DFT results

Within r2SCAN+U+rVV10 shifted to the HSE06 gap, Mn3NiO8 [R-3m, rhombohedral] is found to have a refractive index at long wavelengths of 2.58, an electronic permittivity of 6.65, a refractive index at 589 nm of 2.79, a birefringence at long wavelengths of 0.556, a birefringence at 589 nm of 0.654 and an onset of direct absorption at 1 per μm of 2.69 eV.

Within DFT (r2SCAN), Au3AgBa2Ge4 [P-4m2, tetragonal] is found to have a states at Fermi level with spin-orbit coupling of 0.41 per eV per atom.

Pu3Ce4O12 [P-1, triclinic] was studied in r2SCAN+U, where its largest spin moment within a sphere equals 3.95 μB.

Within DFT (r2SCAN), SnZrAu2 [I4/mmm, tetragonal] is found to have a mean Bader charge (Au) of -0.85 e, a mean Bader charge (Zr) of 1.64 e and a mean Bader charge (Sn) of 0.06 e.

Within DFT (r2SCAN), Hf6MnSn2 [P-62m] is found to have a states at the Fermi level per eV per atom of its element (Hf 5d) of 0.74, a states at the Fermi level per eV per atom of its element (Mn 3d) of 0.47, a states at the Fermi level per eV per atom of its element (Sn 5s) of 0.006 and a states at the Fermi level per eV per atom of its element (Sn 5p) of 0.19.

LaRhIrGe2 [P4/nmm] was studied in DFT (r2SCAN), where its volume equals 19 Å³/atom.

Within DFT (r2SCAN), Mn12Th [I-4m2, tetragonal] is found to have a shear modulus of 56.4 GPa, a Young's modulus of 132 GPa, a Poisson ratio of 0.17, a density of 7.00 g/cm³, a hydrostatic bulk modulus of 67.4 GPa and a universal anisotropy index of 0.40.

NiPdSe4 [P2/m] was studied in r2SCAN+rVV10, where its absorption of a small sphere in water (400 to 700 nm) equals 16 μm²/μm³ and its absorption of a small sphere in water (700 to 1350 nm) equals 4.2 μm²/μm³.